First-principles data

B3LYP-D4/C-PCM with 12 explicit outer waters gives [In(C2O4)(H2O)4]⁺ in aqueous solution (octahedral, singlet, ligand bound by 2 carboxyl O; ligand, in any protonation state: oxalate) a mean bond length from In to the ligand's carboxyl O of 2.183 Å, a mean bond length from In to water of 2.195 Å, a number of hydrogen bonds donated to the outer waters of 8 and a number of hydrogen bonds accepted from the outer waters of 5.
B3LYP-D4/C-PCM with 12 explicit outer waters predicts that the monoanion [In(C2O4)2(H2O)2]⁻ in water solution (octahedral, singlet, ligand bound by 4 carboxyl O; ligand, in any protonation state: oxalate) has a mean bond length from In to the ligand's carboxyl O of 2.186 Å, a mean bond length from In to water of 2.192 Å, a number of hydrogen bonds donated to the outer waters of 4 and a number of hydrogen bonds accepted from the outer waters of 8.